crystal	space group	theory	lowest ω_opt(Γ) (< 0 if imaginary) [cm⁻¹]
Ti3In3Al2	P-62m	SevenNet-l3i5 (machine-learned potential)	75.68